Computed values

| Crystal | Space group | Functional | Bulk modulus [GPa] | lab value |
|---|---|---|---|---|
| CaRbAs | P6_3/mmc, hexagonal | r2SCAN+rVV10 | 34 | - |
| L12 YAl3 | Pm-3m | DFT (r2SCAN) | 82 | - |
| magnesium metasilicate (MgSiO3) | Pbcn, orthorhombic | DFT (r2SCAN) | 116 | bulk modulus 112 GPa (protoenstatite, 298 K, adiabatic) |
| In3Te2Se2 | R-3m, rhombohedral | r2SCAN+rVV10 | 35 | - |
| BaCaMgBi2 | Cmc21 | r2SCAN+rVV10 | 34 | - |
| germanium tetrachloride (GeCl4) | P2_1/c, monoclinic | r2SCAN+rVV10 | 8 | - |
| Y2Ge3 | Immm, orthorhombic | DFT (r2SCAN) | 80 | - |
| Pd2Ti3 | P4/mmm, tetragonal | DFT-PBEsol | 160 | - |
| PdSrTeO6 | P-31c, trigonal | r2SCAN+rVV10 | 109 | - |
| 27R-silicon carbide | - | DFT (r2SCAN) | 228 | SiC (phase not stated): bulk modulus 220 GPa (approximate) |
| ScSeS | C2/m, monoclinic | r2SCAN+rVV10 | 74 | - |
| VZrO4 | C2/m, monoclinic | r2SCAN+U | 144 | - |
| AlFe4Ge | F-43m, cubic | DFT (r2SCAN) | 116 | - |
| MnNa2GeO4 | Pc, monoclinic | DFT (r2SCAN) | 74 | - |
| Mg2Sc3CrS8 | R-3m | DFT (r2SCAN) | 77 | - |
| matlockite-type barium fluorobromide | - | DFT (r2SCAN) | 41 | bulk modulus 38 GPa |
| W5Ta3 | R-3m, rhombohedral | DFT (r2SCAN) | 272 | - |
| lanthanum arsenate (LaAsO4) | I4_1/amd, tetragonal | DFT (r2SCAN) | 117 | - |
| Zr4AsTe5 | C2/m, monoclinic | DFT (r2SCAN) | 53 | - |
| PS2 | P2_1, monoclinic | r2SCAN+rVV10 | 15 | - |
| Li2Cu2MgSi4O12 | P-1 | r2SCAN+U | 91 | - |
| GaZnAgTe3 | P-4, tetragonal | r2SCAN+rVV10 | 50 | - |
| ZrPd2 | I4/mmm | DFT (r2SCAN) | 161 | - |
| InPtLa | P-62m, hexagonal | DFT-PBEsol | 99 | - |
| Cu2SiSeS2 | Imm2, orthorhombic | DFT (r2SCAN) | 82 | - |
| GaGeO2 | R-3m, rhombohedral | DFT (r2SCAN) | 151 | - |
| vanadium antimonate (VSbO4) | Pnna, orthorhombic | r2SCAN+rVV10 | 88 | - |
| GaNaK2As2 | Ibam, orthorhombic | DFT (r2SCAN) | 24 | - |
| ordered K0.75Li0.25Au2 | R3m, rhombohedral | DFT (r2SCAN) | 71 | - |
| Mg2ZnTe3 | Cc | r2SCAN+rVV10 | 43 | - |
| Ag7Ir | Fm-3m, cubic | DFT (r2SCAN) | 127 | - |
| Cd4TeSe3 | R3m | r2SCAN+rVV10 | 50 | - |